DFT results

At the DFT-PBEsol level, the (010) face of Pb4SSeTe2 (C2/m, #12) (11.0-Å-thick slab) shows an ionization energy of 4.50 eV.
According to DFT-HSE06, the (110) face of In2KClBr2 (I4/mmm, #139) (12.9-Å-thick slab) has an ionization energy of 5.10 eV.
At the DFT-PBEsol level, the (010) face of GaMoO3 (C2/c, #15) (9.1-Å-thick slab) (remark: not the ground state; doubtful: the cell's symmetry or starting geometry may have kept it from a lower structure) shows an ionization energy of 4.47 eV.
At the rVV10 level, a sheet of SnGeSe4 (C2/c, #15) (2L) shows an ionization energy of 5.94 eV.
At the DFT (LDA) level, the (100) face of CdMg2S2Se (Cmc2_1, #36) (6.2-Å-thick slab) shows an ionization energy of 6.11 eV.
At the DFT (LDA) level, the (100) face of Al3Ga2As3Sb2 (I-4m2, #119) (8.3-Å-thick slab) shows an ionization energy of 4.88 eV.
At the HSEsol+SOC level, the (010) surface of BiSO3F (P21/m) (14.2 Å film) shows an ionization energy of 7.20 eV.
At the HSE06+D3(BJ) level, a sheet of Mo2WS5Te (Cm, #8) (3L) (remark: doubtful) shows an ionization energy of 3.97 eV.
According to DFT (LDA), the (100) surface of Al6PAs5 (C2) (12.0 Å film) has an ionization energy of 5.57 eV.
According to HSE12s, the (110) face of MgBaGe (P2_13, #198) (5.1-Å-thick slab) has an ionization energy of 2.52 eV.
According to MS-PBEl, the (110) face of InFrO2 (I-42d, #122) (15.7-Å-thick slab) has an ionization energy of 4.31 eV.
At the PBEsol+D3+SOC level, a sheet of GaSF (P3m1, #156) (2L) (remark: doubtful) shows an ionization energy of 3.90 eV.
According to DFT-r2SCAN, the (100) face of HgCd4S4Se (Imm2, #44) (8.3-Å-thick slab) has an ionization energy of 6.00 eV.
According to r²SCAN+D3(BJ)-ATM, the (001) face of Al3LaO6 (C2/c, #15) (8.2-Å-thick slab) has an ionization energy of 6.12 eV.
At the DFT (LDA) level, a sheet of CdCl2-type MgCl2 (2L) shows an ionization energy of 8.59 eV.
At the DFT-HSE06 level, the (100) surface of Ba2CaB2S6 (C2/m) (14.9 Å film) shows an ionization energy of 4.91 eV.
At the DFT-HSE06 level, the (001) face of Ga2GeO5 (Cmcm, #63) (14.4-Å-thick slab) shows an ionization energy of 7.85 eV.
At the SOGGA level, the (10-10) surface of Pb4S2SeTe (R-3m) (5.0 Å film) shows an ionization energy of 4.78 eV.
At the DFT-PBEsol level, a sheet of GeP shows an ionization energy of 5.83 eV.
At the HISS+SOC level, the (001) face of Sc5Y2N7 (C2/m, #12) (14.3-Å-thick slab) shows an ionization energy of 4.76 eV.
At the DFT-HSE06 level, the (010) face of MnMgF4 (C2/c, #15) (10.8-Å-thick slab) shows an ionization energy of 7.71 eV.
According to LAK, a sheet of W2Mo3Se10 has an ionization energy of 5.41 eV.
According to HSEsol, the (110) face of half-Heusler RhThSb (4.7-Å-thick slab) has an ionization energy of 3.84 eV.
At the DFT-PBEsol level, the (010) surface of Cd4HgS3Te2 (Cm) (8.6 Å film) shows an ionization energy of 5.56 eV.
According to DFT-HSE06, the (110) face of PbBa4At4 (C2/m, #12) (9.6-Å-thick slab) has an ionization energy of 3.16 eV.
According to DFT-r2SCAN, the (010) surface of Ba2ZnAsSb (P21/m) (11.5 Å film) has an ionization energy of 3.65 eV.
According to DFT-r2SCAN, the (010) face of Cu2MgSiSSe3 (Cm, #8) (4.0-Å-thick slab) has an ionization energy of 5.67 eV.
According to HLE17, the (110) face of baddeleyite-type TaNO (10.5-Å-thick slab) has an ionization energy of 6.86 eV.
At the SCAN level, the (110) surface of NaGaO2 (I-42d) (3.7 Å film) shows an ionization energy of 5.63 eV.
At the DFT-r2SCAN level, the (100) face of PuOF (P4/nmm, #129) (7.8-Å-thick slab) shows an ionization energy of 2.03 eV.
At the rVV10 level, a sheet of MoCu2Se4 (I-42m, #121) (3L) shows an ionization energy of 5.33 eV.
According to DFT-HSE06, a (010) film of Ge3O4 (with a thickness of about 12 Å) has an ionization energy of 6.34 eV.